compound; symmetry; theory; max. CLTE in any direction (300 K, HSE06) [ppm/°C]; magnitude of the HSE06 coefficient of thermal expansion along the axis of greatest expansion or contraction at 300 K [ppm/°C]
GaSiPN4; R3; first-order quasi-harmonic phonons in HSE06 (with r2SCAN's k-mesh correction); 2.0; 2